First-principles data

[r2SCAN+rVV10] amorphous HfO2 with 6.7 OH per nm², surface O atom (bonded to 3 Hf; 3.9 Å below the adsorbate-free surface's top heavy atom) beside reacted WCl6 (split into Cl5W (on Hf and O) and Cl (on Hf)), coverage 0.84 per nm² (remark: one small patch, and a learned potential made the glass; other products may be lower): O-Hf bond length (min) = 2.01 Å, O-Hf bond length (max) = 2.16 Å